Crystal, Symmetry, System, Method, Remark, Result, measured
KBaCu4S4, Cmmm, (131) surface, the study of adsorption in HSE06+D4 (starting from r²SCAN's structures), -, HSE06-D4 adsorption energy of CH3 0.52 eV; hydrogen adsorption energy minus CH3 adsorption energy from HSE06 with the D4 dispersion correction -0.84 eV, -
monoclinic MnSb2S4, -, -, r²SCAN+rVV10, -, ρ 4.31 g/cm3; signed distance to the hull of all other phases (positive above) 2 meV per atom; cohesion energy 3.59 eV atom⁻¹, "MnSb2S4 (Pnma): density 4.512 g/cm³ (single crystal, 295 K, X-ray density, single-crystal X-ray diffraction)"
SrGdSiN3, Cmce, -, hybrid DFT (HSE06), -, theoretical E_g^dir 3.34 eV; theoretical E_gap with SO coupling 3.06 eV, -
ordered Hf0.5Zr0.5OS, P21, -, DFT (r2SCAN), -, shear modulus μ 61 GPa; Young's modulus (Y) 161 GPa, -
Sm5NiBi2, I4/mcm, (101) surface, DFT (r2SCAN), -, work function 2.94 eV, -
LiIn2Ga2As3Se2, I-4m2, -, r²SCAN+rVV10, -, theoretical band gap 0.88 eV, -
PdGe2, Cmce, -, DFT (r2SCAN), -, ρ 8.01 g/cm3; signed distance to the hull of all other phases (positive above) 136 meV per atom; cohesion energy 4.09 eV atom⁻¹; N(E_F) 0.34 per eV per atom, -
(NO)2(S2O7), C2/c, -, r²SCAN+rVV10, -, formation energy per atom -0.81 eV atom⁻¹, (NO)2(S2O7) (phase not stated): formation enthalpy -253 kcal/mol (298 K)
LaNi2Ru3, P6/mmm, -, DFT (r2SCAN), -, ρ 9.69 g/cm3; signed distance to the hull of all other phases (positive above) 122 meV per atom; cohesion energy 5.38 eV atom⁻¹; N(E_F) 1.09 per eV per atom, -
ordered Na0.5Li0.5La2CoZnB, P4mm, -, r²SCAN+rVV10, -, cell volume per atom 22.3 Å³/atom, -
Ti2RuIr2GeSi, Cc, (100) surface, DFT (r2SCAN), may be polar, surface energy σ 2.16 J/m^2, -
GdBi23TeSe29S6, Cm, -, r²SCAN+rVV10, -, K_0 28 GPa, -
Bi2PdO4, P4/ncc, -, DFT (r2SCAN), -, formation energy per atom -1.10 eV atom⁻¹, -
ordered InSb0.25As0.5P0.25, P-42m, -, DFT (r2SCAN), -, net spin moment 0.00 μB per atom, -
perovskite-type CeRh3B, -, (100) surface, DFT (r2SCAN), "on the CeRh side of (100), next to Ce and Rh", dissociative adsorption barrier of gas-phase N2 (r2SCAN) 0.82 eV; r2SCAN activation energy for dissociation of adsorbed N2 1.99 eV; N2 dissociation TS energy (r2SCAN) 0.82 eV; r2SCAN energy of N2 fragments coadsorbed on neighboring sites -1.34 eV, -
BaMgAl4CSe6, F-43m, -, DFT (r2SCAN), -, cell volume per atom 22.7 Å³/atom, -